formula  space group  system  functional  remark  result
3C-SiC  F-43m  vacancy of Si, net spin 0 μB at charge 0 and 1 μB at charge -1, in a metastable form at charge -1  r2SCAN meta-GGA  the spin is unsure; may be a broken-symmetry spin state; such values missed their lab check  relaxation energy (charge 0, from the geometry of charge -1) 0.23 eV; Huang Rhys factor (charge 0, from the geometry of charge -1) 3.4; effective phonon energy (charge 0, along the 0/-1 configuration coordinate) 54 meV; relaxation energy (charge -1, from the geometry of charge 0) 0.23 eV; Huang Rhys factor (charge -1, from the geometry of charge 0) 3.4; effective phonon energy (charge -1, along the 0/-1 configuration coordinate) 55 meV
beta-Si3N4  -  mercury atom occupying a silicon lattice site, net spin moment: 1 μB for charge -3, 0 μB for charge -4  HISS  it has rearranged away from the named sites; one charge is never the lowest (negative U); an unsure charge correction; such values missed their lab check  relaxation energy (charge -3, from the geometry of charge -4) 1.04 eV; Huang Rhys factor (charge -3, from the geometry of charge -4) 48; effective phonon energy (charge -3, along the -3/-4 configuration coordinate) 18 meV; relaxation energy (charge -4, from the geometry of charge -3) 1.07 eV; Huang Rhys factor (charge -4, from the geometry of charge -3) 49; effective phonon energy (charge -4, along the -3/-4 configuration coordinate) 18 meV
low quartz (SiO2)  -  selenium atom occupying an oxygen lattice site, net magnetization 1 μB (q = -1), 0 μB (q = -2), metastable geometry for q = -2  HSE06 hybrid DFT  one charge is never the lowest (negative U); it has rearranged away from the named sites; such values missed their lab check  relaxation energy (charge -1, from the geometry of charge -2) 3.24 eV; relaxation energy (charge -2, from the geometry of charge -1) 1.79 eV
ferroelectric orthorhombic HfO2  -  hafnium-site vacancy, net magnetization 0 μB (q = -2), 1 μB (q = -3), metastable geometry for q = -3  r2SCAN meta-GGA  one charge is never the lowest (negative U); from an extrapolated curve; such values missed their lab check  relaxation energy (charge -2, from the geometry of charge -3) 1.65 eV; relaxation energy (charge -3, from the geometry of charge -2) 4.26 eV
diamond cubic Si  -  substitutional tellurium, net spin moment: 0 μB for charge +2, 1 μB for charge +1  HSE06 hybrid DFT  such values missed their lab check  relaxation energy (charge +2, from the geometry of charge +1) 0.03 eV; Huang Rhys factor (charge +2, from the geometry of charge +1) 0.73; effective phonon energy (charge +2, along the +2/+1 configuration coordinate) 38 meV; relaxation energy (charge +1, from the geometry of charge +2) 0.03 eV; Huang Rhys factor (charge +1, from the geometry of charge +2) 0.71; effective phonon energy (charge +1, along the +2/+1 configuration coordinate) 37 meV